First-principles data

Rh (rhodium) [Fm3̄m], brittle cleavage along a (111) sheet of Sn solutes occupying Rh lattice sites, 4.0 Sn atoms/nm² (1 per 4 primitive surface cells), charge-neutral supercell, cleaved between atomic layers 2.19 Å apart by r2SCAN (remark: not checked against measurements) → relaxed cleavage energy (sum over both faces) 3.74 J m⁻²
Mo [Im-3m], cleavage through a sheet of Ge on Mo sites in the (100) plane, 2.52 Ge per nm² or 1 per 4 primitive cells of the plane, neutral cell, cut between atomic planes 1.58 Å apart by r2SCAN+rVV10 on r2SCAN geometries (remark: not checked against measurements; r2SCAN probably overstates the clean faces' magnetism) → relaxed cleavage energy (sum over both faces) 6.67 J m⁻²
ZnTe (zinc telluride) [F4̄3m], cleavage along the (100) plane, cleavage between adjacent Zn and Te planes spaced 1.53 Å apart by r2SCAN (remark: not checked against measurements; the clean faces are a reconstruction, which may need heat to form; may depend on the slab's thickness) → Griffith work of fracture after relaxation in a 1×1 in-plane cell (both fracture surfaces together) 2.46 J m⁻²
AlP [F-43m], cleavage on the (111) plane, with a stepped cut in a cell of 7.74 × 7.74 Å at 60° by r2SCAN (remark: not checked against measurements; may depend on the slab's thickness) → Griffith work of fracture after relaxation (both fracture surfaces together, lowest-energy structure identified by r2SCAN) 2.43 J m⁻²
Cu₃Pt [Pm3̄m], cleavage along the (111) plane, L1₂ structure, cleaved between planes 2.13 Å apart, both faces terminated by mixed Cu–Pt layers by r2SCAN (remark: not checked against measurements) → Griffith work of fracture after relaxation in a 1×1 in-plane cell (both fracture surfaces together) 3.21 J m⁻², ideal work of separation W_sep to create two unrelaxed surfaces 3.23 J m⁻², critical cleavage stress σ_c for rigid separation 23.8 GPa, displacement jump at peak traction 0.45 Å, unrelaxed work of separation per bond broken 0.39 eV
TiSi (titanium monosilicide) [Pnma], cleavage along the (100) plane, FeB-type, b < c < a, cut at an interlayer spacing of 0.96 Å, symmetric Ti termination by r2SCAN+rVV10 on r2SCAN geometries (remark: not checked against measurements; r2SCAN probably overstates the clean faces' magnetism) → Griffith work of fracture after relaxation in a 1×1 in-plane cell (both fracture surfaces together) 5.42 J m⁻², ideal work of separation W_sep to create two unrelaxed surfaces 5.89 J m⁻², maximum traction under rigid separation (estimated at the r2SCAN peak-traction opening) 32.2 GPa
Cu (copper) [Fm3̄m], brittle cleavage along a (100) sheet of In solutes occupying Cu lattice sites, 3.92 In atoms/nm² (1 per 4 primitive surface cells), charge-neutral supercell, cleaved between atomic layers 1.79 Å apart by PBEsol on rescaled r2SCAN geometries (remark: not checked against measurements) → relaxed cleavage energy (sum over both faces) 2.88 J m⁻²
Ru (ruthenium) [P6₃/mmc], brittle cleavage along a (0001) sheet of Ta solutes occupying Ru lattice sites, 7.9 Ta atoms/nm² (1 per 2 primitive surface cells), charge-neutral supercell, cleaved between atomic layers 2.13 Å apart by PBEsol on rescaled r2SCAN geometries (remark: not checked against measurements) → relaxed cleavage energy (sum over both faces) 5.90 J m⁻²